Simulation summary

At the DFT (r2SCAN) level, ordered Sr0.5Ca0.5 (space group P4/nmm, no. 129) shows a colour CIELAB (L*) of 89, a colour CIELAB (a*) of -4, a colour CIELAB (b*) of 12 and a colour CIELAB (C*) of 12.
At the DFT (r2SCAN) level, Ga2RhZr6 (space group P-62m, no. 189) shows an interband ε2 (0.5 eV) of 65, an interband ε2 (0.75 eV) of 38, an interband ε2 (1 eV) of 29, an interband ε2 (1.25 eV) of 20, an interband ε2 (1.5 eV) of 22 and an interband ε2 (2 eV) of 21.
At the r2SCAN+rVV10 level, C7H7ClN2S (space group P-1) shows a mean Bader charge (C) of 0.19 e, a mean Bader charge (H) of 0.25 e, a mean Bader charge (N) of -1.32 e, a mean Bader charge (S) of -0.15 e and a mean Bader charge (Cl) of -0.26 e.
According to DFT (r2SCAN), HoBi2O4Cl (space group P4/mmm) has a mean Bader charge (Ho) of 2.25 e, a mean Bader charge (Bi) of 1.89 e, a mean Bader charge (O) of -1.31 e and a mean Bader charge (Cl) of -0.78 e.
According to r2SCAN+rVV10, Li2Cs2SiTe4 (space group P-1, no. 2) has a mean Bader basin volume (Cs) of 41.4 Å³, a mean Bader basin volume (Li) of 4.0 Å³, a mean Bader basin volume (Si) of 15.8 Å³ and a mean Bader basin volume (Te) of 53.9 Å³.
At the DFT (r2SCAN) level, InPd2Ba (space group R-3m, no. 166) shows a width of hyperbolic range of 0.00 eV and a mean interband ε2 from 800 to 2500 nm of 22.
At the r2SCAN+rVV10 level, C12H18BrNO3 (space group P2_1, no. 4) shows a hole mass (along b) of 2.2 m_e and a hole mass (at 3° from a) of 8.1 m_e.
According to hybrid DFT (HSE06), C8H8N2O4S2 (space group P2_1/c, no. 14) has a calculated band gap of 4.0 eV.
According to DFT (r2SCAN), Ga2InAu4 (space group R-3m, no. 166) has a states at the Fermi level of 0.33 per eV per atom.
At the DFT (r2SCAN) level, Cu2Zn3(AsO4)4 (space group P1) shows a bulk modulus of 50 GPa.
At the DFT (r2SCAN) level, Zn3Pd2Hf (space group P4mm, no. 99) shows a width of hyperbolic range of 0.00 eV and a mean interband ε2 from 800 to 2500 nm of 48.
At the r2SCAN+rVV10 level, N2S4O2 (space group P-1) shows a distance to the next valence band of 0.04 eV.
According to DFT (r2SCAN), ZrBaGe3O9 (space group P-6c2, no. 188) has a hole mass (in the ab plane) of 13 m_e and a hole mass (along c) of 1.8 m_e.
At the r2SCAN+rVV10 level, BiLa2Sb (space group R-3m, no. 166) shows a sunlight absorbed by an opaque piece of 61 %, a daylight through a 10 nm film of 38 %, a width of hyperbolic range of 0.00 eV and a mean interband ε2 from 800 to 2500 nm of 11.
According to r2SCAN+U, Ni3Cs4O6 (space group P-1, no. 2) has a hole mass (at 17° from a) of 3.4 m_e, a hole mass (at 16° from the normal to the ab plane) of 4.7 m_e and a hole mass (at 8° from the normal to the ac plane) of 16 m_e.
At the DFT (r2SCAN) level, Pd3Ni3Sc2 (space group Pmmm, no. 47) shows a states at the Fermi level of 0.78 per eV per atom.